{"formula": "Y8SiSe4S3", "sg": "R-3m", "case": "(10-11) surface plane, top layer half a plane of Y, then Se2S2 and, on the other side, top layer half a plane of Y, then 2 Y and SiSe2S", "xc": "r²SCAN", "average surface energy [J/m²]": 1.23, "isotropic part of the mean tensile surface stress [N/m]": 0.2}
{"formula": "Ta3W", "sg": "P4/mmm", "case": "(001) surface plane, top layer TaW, then 2 Ta and, on the other side, top layer 2 Ta, then TaW", "xc": "r²SCAN", "average surface energy [J/m²]": 3.18, "isotropic part of the mean tensile surface stress [N/m]": 0.8}